- As2 Pd7 Te2 Zn1 (space group I4/mmm, #139): MS1 density of states within about 0.4 eV of the Fermi level 0.408 states/eV per atom
- Ca3 N3 Ta1(001) slab (space group Cmcm, #63), 5.1 Å film: HSE06 surface energy 0.72 J/m²